At the r2SCAN meta-GGA level, the Ba-Pt-Cu-Zn compound Ba2Pt3CuZn4 (P-4m2) shows a Cu quadrupolar coupling magnitude of 29.5 MHz and a highest zero-field quadrupole resonance frequency of the Cu nuclei of 14.7 MHz.

At the r2SCAN meta-GGA level, SrZn2Ge2 (strontium zinc germanide) (I4/mmm) shows a Zn quadrupolar coupling magnitude of 9.09 MHz, a highest zero-field quadrupole resonance frequency of the Zn nuclei of 2.73 MHz, an EFG tensor eigenvalue V_zz for Ge of -11.7 ×10²¹ V/m², an electric field gradient asymmetry η at the germanium nucleus of 0.00, a Ge quadrupolar coupling magnitude of 55.4 MHz and a highest zero-field quadrupole resonance frequency of the Ge nuclei of 9.24 MHz.